Calculated properties

* As1 Ga6 P4 Sb1 in C222: PBEsol volume 21.8 Å³ per atom
* B4NP2As in P3m1: HSE06 volume 10.7 Å³ per atom